When a neutral Ge vacancy in GeSiN2O [Cm] (30-atom cell) is calculated with revPBE+D3(BJ), the M_tot per cell is 4 μ_B and the maximum site-projected spin moment is 1.062 μ_B.
When Pb substituting for Al in LaYAl2O6 [R32] (1 in 8) is calculated with DFT-r2SCAN, the M_tot per cell is 1 μ_B and the maximum site-projected spin moment is 0.149 μ_B.
We ran PW91 on the Al_Zn defect in MgZnSiO₄ [I2₁2₁2₁, orthorhombic] (1 in 4) (remark: doubtful) and found that its M_tot per cell is 0.270 μ_B and its maximum site-projected spin moment is 0.050 μ_B.
We ran DFT-PBEsol on the neutral Va_Ti defect in rutile titanium(IV) oxide (24-atom cell) (remark: doubtful: the moment doesn't fit the electron count, so bands are partly filled on this k-mesh) and found that its M_tot per cell is 3.741 μ_B and its maximum site-projected spin moment is 0.671 μ_B.